Calculated properties

reaction IrCp(CO)* → Ir(CO)* + (Cp)* on Ir(211) by harmonic transition-state theory on rev-vdW-DF2 (remark: this method missed its lab check on barriers; an adsorbate's ring lies on the surface, and has nearly left its metal; the barrier may be far too high, as the top wasn't joined to the reactant; no saddle, as the path falls straight to the products) → log10 of the forward rate constant in s⁻¹ at 200 °C 9.4, log10 of the forward rate constant in s⁻¹ at 300 °C 10.0, log10 of the forward rate constant in s⁻¹ at 400 °C 10.5
elementary step Ru(C6H6)(chd)(ads) → Ru(cyclo[CCHCHCHCHCH])(chd)(ads) + H(ads) on CO-precovered Ru(10-15) (5.9 CO per nm²), 1.69 nm² cell, chd: 1,3-cyclohexadiene by harmonic transition-state theory on r²SCAN+rVV10//rev-vdW-DF2 (remark: the same calculation in rev-vdW-DF2 missed its lab check on clean surfaces' barriers; an adsorbate's ring lies on the surface, and has nearly left its metal; may be too fast, as any rise to the separated fragments isn't counted) → log10 of the forward rate constant in s⁻¹ at 200 °C 7.1, log10 of the forward rate constant in s⁻¹ at 300 °C 8.2, log10 of the forward rate constant in s⁻¹ at 400 °C 8.9
surface reaction H2O2_ads → OOH_ads + H_ads on single-crystal Ni(111) by harmonic transition-state theory on optB88-vdW//rev-vdW-DF2 (remark: the same calculation in rev-vdW-DF2 missed its lab check on barriers; only an estimate, as no saddle converged; a reactant or product has no intact minimum; further bonds break past the saddle) → log10 of the forward rate constant in s⁻¹ at 200 °C 8.3, log10 of the forward rate constant in s⁻¹ at 300 °C 8.9, log10 of the forward rate constant in s⁻¹ at 400 °C 9.4, log₁₀ of the surface reaction probability per collision from the gas phase at 300 °C -1.5
reaction NbH3Cp2* → NbH2Cp2* + H* on Si-terminated NbSi2(10-12) precovered with 4.9 I per nm², 2.05 nm² surface supercell by harmonic transition-state theory on RPBE//rev-vdW-DF2 (remark: the surface itself rearranges; may be too fast, as any rise to the separated fragments isn't counted; the reactant is unbound in this method, so this means little) → log10 of the forward rate constant in s⁻¹ at 200 °C 3.7, log10 of the forward rate constant in s⁻¹ at 300 °C 5.3, log10 of the forward rate constant in s⁻¹ at 400 °C 6.5
the reaction Zr(C2H5)Cp2Cl* + H* → ZrCp2Cl* + C2H6* on Al-terminated D023-ZrAl3(110) by harmonic transition-state theory on optB88-vdW//rev-vdW-DF2 (remark: the same calculation in rev-vdW-DF2 missed its lab check on barriers; a lower minimum lies just before the saddle) → log10(k_f/s⁻¹) at 200 °C, per site at unit coverages 4.7, log10(k_f/s⁻¹) at 300 °C, per site at unit coverages 6.0, log10(k_f/s⁻¹) at 400 °C, per site at unit coverages 6.9
step Co(CH3NC(CH3)NCH2)L* → CoL* + CH3NC(CH3)NCH2* (L = N,N'-dimethylacetamidinate) on Co/Si-terminated CoSi2(110), Me-amd: N,N'-dimethylacetamidinate by harmonic transition-state theory on RPBE//rev-vdW-DF2 → log10 of the forward rate constant in s⁻¹ at 200 °C 13.0, log10 of the forward rate constant in s⁻¹ at 300 °C 13.1, log10 of the forward rate constant in s⁻¹ at 400 °C 13.1, log10 of the reverse rate constant in s⁻¹ at 300 °C, per site at unit coverages -13.1
reaction Al(CH3)* + H* → Al* + CH4* on Al/Cu-terminated θ-CuAl2(101) by harmonic transition-state theory on optB88-vdW//rev-vdW-DF2 (remark: the same calculation in rev-vdW-DF2 missed its lab check on barriers) → log10(k_f/s⁻¹) at 200 °C, per site at unit coverages -5.0, log10(k_f/s⁻¹) at 300 °C, per site at unit coverages -1.9, log10(k_f/s⁻¹) at 400 °C, per site at unit coverages 0.3, log10 of the reverse rate constant in s⁻¹ at 300 °C, per site at unit coverages -3.5
reaction Mo((CH3)3CN)2(N(CH3)2)2* → Mo((CH3)3CN)(N(CH3)2)2* + (CH3)3CN* on Mo(321) precovered with 1.8 (CH3)3CN per nm², 1.67 nm² surface supercell by harmonic transition-state theory on optB88-vdW//rev-vdW-DF2 (remark: the same calculation in rev-vdW-DF2 missed its lab check on clean surfaces' barriers; it may split as it lands; may be too fast, as any rise to the separated fragments isn't counted) → log10 of the forward rate constant in s⁻¹ at 200 °C 6.0, log10 of the forward rate constant in s⁻¹ at 300 °C 7.0, log10 of the forward rate constant in s⁻¹ at 400 °C 7.7
loss of one H atom from adsorbed CH3CH(CH3)NCHCH3 to the surface, forming CH3CH(CH3)NCCH3* and H*, on Al-terminated Ni2Al3(10-11) by harmonic transition-state theory on RPBE//rev-vdW-DF2 → log10 of the forward rate constant in s⁻¹ at 200 °C 9.7, log10 of the forward rate constant in s⁻¹ at 300 °C 10.3, log10 of the forward rate constant in s⁻¹ at 400 °C 10.8, log10 of the reverse rate constant in s⁻¹ at 300 °C, per site at unit coverages 11.7, log₁₀ of the surface reaction probability per collision from the gas phase at 300 °C -0.2
reaction HfCpCl3* → HfCl3* + (Cp)* on Si-terminated HfSi(210) (axes b < c < a) by harmonic transition-state theory on optB88-vdW//rev-vdW-DF2 (remark: the same calculation in rev-vdW-DF2 missed its lab check on barriers; DFT didn't follow the whole path) → log10 of the forward rate constant in s⁻¹ at 200 °C 6.4, log10 of the forward rate constant in s⁻¹ at 300 °C 7.6, log10 of the forward rate constant in s⁻¹ at 400 °C 8.5, log10 of the reverse rate constant in s⁻¹ at 300 °C, per site at unit coverages 6.0, log₁₀ of the surface reaction probability per collision from the gas phase at 300 °C 0.0
reaction Co(Me-amd)2* → Co(Me-amd)* + Me-amd* on Co/Si-terminated CoSi(100) precovered with 6.4 Cl per nm², 1.56 nm² cell, Me-amd: N,N'-dimethylacetamidinate by harmonic transition-state theory on RPBE//rev-vdW-DF2 (remark: the barrier may be far too high, as the path may not begin at the reactant's lowest pose; no saddle, and the path may rise further; may be too fast, as any rise to the separated fragments isn't counted; DFT didn't follow the whole path; the reactant is unbound in this method, so this means little) → log10 of the forward rate constant in s⁻¹ at 200 °C 5.3, log10 of the forward rate constant in s⁻¹ at 300 °C 6.7, log10 of the forward rate constant in s⁻¹ at 400 °C 7.7
Ti(CH3)Cl2* → TiCl2* + CH3* on N/Ti-terminated TiN(100) by harmonic transition-state theory on optB88-vdW//rev-vdW-DF2 (remark: the same calculation in rev-vdW-DF2 missed its lab check on barriers) → log10 of the forward rate constant in s⁻¹ at 200 °C 0.1, log10 of the forward rate constant in s⁻¹ at 300 °C 2.2, log10 of the forward rate constant in s⁻¹ at 400 °C 3.8, log10 of the reverse rate constant in s⁻¹ at 300 °C, per site at unit coverages 6.8
reaction Mo(N(CH3)2)* → Mo(CH3NCH2)* + H* on Mo/Si-terminated tetragonal MoSi2(110) by harmonic transition-state theory on RPBE//rev-vdW-DF2 (remark: the barrier may be too low, as DFT didn't follow the whole path) → log10 of the forward rate constant in s⁻¹ at 200 °C 5.7, log10 of the forward rate constant in s⁻¹ at 300 °C 6.9, log10 of the forward rate constant in s⁻¹ at 400 °C 7.8, log10 of the reverse rate constant in s⁻¹ at 300 °C, per site at unit coverages 13.1
reaction Ti(CH3)Cp2* → TiCp2* + CH3* on Si-terminated TiSi(210) (axes b < c < a) by harmonic transition-state theory on optB88-vdW//rev-vdW-DF2 (remark: the same calculation in rev-vdW-DF2 missed its lab check on barriers; the surface itself rearranges; only an estimate, as no saddle converged) → log10 of the forward rate constant in s⁻¹ at 200 °C 4.3, log10 of the forward rate constant in s⁻¹ at 300 °C 5.8, log10 of the forward rate constant in s⁻¹ at 400 °C 6.8, log10 of the reverse rate constant in s⁻¹ at 300 °C, per site at unit coverages 7.2
SiHCl3* → SiHCl2* + Cl* on Si-terminated C54-TiSi2(111) with preadsorbed CH3 at 8.8 nm⁻², 1.36 nm² surface supercell by harmonic transition-state theory on r²SCAN+rVV10//rev-vdW-DF2 (remark: the same calculation in rev-vdW-DF2 missed its lab check on clean surfaces' barriers; the surface itself rearranges; the layer rearranges into a higher form than its reference, and a lower one may exist; may include a further rebuilding of the surface; a lower path may have been missed; may be too fast, as any rise to the separated fragments isn't counted) → log10 of the forward rate constant in s⁻¹ at 200 °C -12.7, log10 of the forward rate constant in s⁻¹ at 300 °C -8.4, log10 of the forward rate constant in s⁻¹ at 400 °C -5.3, base-10 logarithm of the reaction probability per incident gas molecule at 300 °C, if not blocked by the layer -21.3
cyclo[CH2CH2CHCHCH](ad) → HCp(ad) + H(ad) step on the mixed Al/Ru termination of RuAl(110) by harmonic transition-state theory on optB88-vdW//rev-vdW-DF2 (remark: the same calculation in rev-vdW-DF2 missed its lab check on barriers) → log10 of the forward rate constant in s⁻¹ at 200 °C 11.8, log10 of the forward rate constant in s⁻¹ at 300 °C 12.0, log10 of the forward rate constant in s⁻¹ at 400 °C 12.1, log10 of the reverse rate constant in s⁻¹ at 300 °C, per site at unit coverages 7.3